First-principles data

crystal  symmetry  method  remark  result
Al2AuCu  Pmm2, #25  r2SCAN meta-GGA  metallic, and in good metals electrons carry most of the heat  bulk modulus divided by modulus of rigidity 2.99; longitudinal wave speed cL 4.49 km/s; transverse acoustic velocity 2.16 km/s; average speed of sound 2.43 km/s; Debye temperature (ΘD) 294 K; κph,min 0.81 W m-1 K-1
AgBiCl5K  C2/c, #15  r2SCAN shifted to the HSE06 gap with spin–orbit coupling  -  refractive index at 15° from [001] at a wavelength of 589 nm 2.00; refractive index for 589 nm light polarised at an angle of 32° to the a-axis 2.07; b-axis refractive index at 589 nm 2.08
C17H15NO3  P-1  r2SCAN+rVV10  -  E_hull 195 meV atom⁻¹; cohesion energy 5.15 eV/atom; density 1.41 g/cc
B4Co6YZr  Pmmm, #47  r2SCAN meta-GGA  -  heat of formation -0.44 eV/atom
CeO10Pa4  I4/mmm, #139  r2SCAN meta-GGA  -  electronic DOS at the Fermi energy 0.63 per eV per atom
C2CaFeRh  I-4m2, #119  r2SCAN meta-GGA  -  AFM ordering temperature (TN) 87 K; molecular-field ordering temperature 191 K; paramagnetic Curie–Weiss temperature -198 K
Ca3Mg  P63/mmc, #194  r2SCAN meta-GGA  -  Fermi-level DOS projected onto Ca 3d orbitals (per eV per Ca atom) 0.98
HfPdTi  P4/nmm, #129  r2SCAN meta-GGA  -  intraband plasma frequency 4.27 eV; rms electron group velocity at EF 4.55 ×10⁵ m/s; electrical resistivity times electron MFP 12.8 ×10⁻¹⁶ Ω m²; minimum plasma energy ħω_p 3.45 eV; ħω_p (max) 4.62 eV; resistivity × MFP along the best axis 11.2 ×10⁻¹⁶ Ω m²
HgO4Rb6  P63mc, #186  r2SCAN meta-GGA  -  minimum mercury–oxygen bond distance d_min 2.27 Å; minimum rubidium–oxygen bond distance d_min 2.78 Å
Lu5Ga3  P63/mcm  r2SCAN meta-GGA  -  mean atoms-in-molecules (AIM) charge on Lu 1.28 e; mean atoms-in-molecules (AIM) charge on Ga -2.13 e
F6Fr2Mn  Fm-3m, #225  r2SCAN+U  -  electron band mass 9.70 mₑ
CuIn4Ir  P4/mmm, #123  r2SCAN meta-GGA  -  shear modulus μ 32.0 GPa; modulus of elasticity in tension 85.9 GPa; negative ratio of transverse to axial strain 0.34; density 9.37 g/cc; inverse volume compressibility 91.7 GPa; universal anisotropy index (5G_V/GR + KV/KR − 6) 0.00
HfPd2Zr  P4/mmm, #123  r2SCAN meta-GGA  -  L* (CIELAB colour) 84; a* (CIELAB colour) -7; CIELAB b* (+ yellow, − blue) 44; CIELAB chroma C* 44
Fr2LiCeBr6  Fm-3m  r2SCAN+U  -  local magnetic moment on Ce 1.00 μB
LaRu2RhGa4  R-3m  r2SCAN meta-GGA  -  450 nm reflectance 47 %; 550 nm reflectance 47 %; 633 nm reflectance 49 %; 650 nm reflectance 49 %
BiZnO3  R3  r2SCAN meta-GGA  -  bulk modulus divided by modulus of rigidity 3.81; longitudinal wave speed cL 4.57 km/s; transverse acoustic velocity 2.02 km/s; average speed of sound 2.28 km/s; Debye temperature (ΘD) 291 K; κph,min 0.88 W m-1 K-1